Calculated properties

cubic Ga3Al (Pm-3m) / r2SCAN meta-GGA / net spin moment: 0.00 Bohr magnetons per atom